crystal, symmetry, system, theory, remark, result
CoNiCu₂, P2/m, -, PBEsol+DMFT, -, largest long-lived d-shell local moment in the paramagnetic state 1.118 μB; instantaneous d-shell moment (maximum over sites) 1.658 μB
Rh₃NiAl₂, P4/mmm, -, PBEsol+DMFT, -, largest long-lived d-shell local moment in the paramagnetic state 0.670 μB; instantaneous d-shell moment (maximum over sites) 1.167 μB; quasiparticle mass enhancement 1.958
L21 Co₂FeAl, -, "vanadium at the Al position, V doping level: 25%", PBEsol+DMFT, -, largest long-lived d-shell local moment in the paramagnetic state 2.518 μB; instantaneous d-shell moment (maximum over sites) 2.724 μB
MoVSe₄, P3̄m1, "In at the vanadium position (In(V)), 1 out of 6", PBEsol+DMFT, -, largest long-lived d-shell local moment in the paramagnetic state 0.691 μB; instantaneous d-shell moment (maximum over sites) 1.915 μB
Y₇FeI₁₂, R3̄, "Zr at the Y position (Zr(Y)) (6-fold site), 1 out of 14", PBEsol+DMFT, -, largest long-lived d-shell local moment in the paramagnetic state 0.000 μB; instantaneous d-shell moment (maximum over sites) 1.663 μB
L10 NiPt, P4/mmm, "Si substituting for Pt, 1 in 16", PBEsol+DMFT, -, largest long-lived d-shell local moment in the paramagnetic state 0.300 μB; instantaneous d-shell moment (maximum over sites) 1.062 μB
(100)-oriented BaCoNiP₂ surface, I4̄m2, film 5.7 angstroms in thickness, PBEsol+DMFT, -, largest long-lived d-shell local moment in the paramagnetic state 0.171 μB; instantaneous d-shell moment (maximum over sites) 1.401 μB; quasiparticle mass enhancement 1.193
(001)-oriented TiW₂ surface, I4/mmm, film 4.7 angstroms in thickness, PBEsol+DMFT, -, largest long-lived d-shell local moment in the paramagnetic state 0.022 μB; instantaneous d-shell moment (maximum over sites) 1.581 μB; quasiparticle mass enhancement 1.017
wolframite-type NiMoO4, P2/c, "Al substituting for Ni, 1 in 4", PBEsol+DMFT, not the ground state, largest long-lived d-shell local moment in the paramagnetic state 1.793 μB; instantaneous d-shell moment (maximum over sites) 1.863 μB
PdSnS₄, P2/m, "freestanding sheet, 1-layer", PBEsol+DMFT, -, largest long-lived d-shell local moment in the paramagnetic state 0.020 μB; instantaneous d-shell moment (maximum over sites) 0.989 μB
YMnVSi2, I-4m2, "neutral Mn-on-V antisite, 25-atom cell", PBEsol+DMFT, -, largest long-lived d-shell local moment in the paramagnetic state 2.869 μB; instantaneous d-shell moment (maximum over sites) 3.179 μB
MnAsSe₄, -, "Ti at the Mn position (Ti(Mn)) in a sheet, Ti doping level: 25%", PBEsol+DMFT, -, largest long-lived d-shell local moment in the paramagnetic state 2.590 μB; instantaneous d-shell moment (maximum over sites) 2.949 μB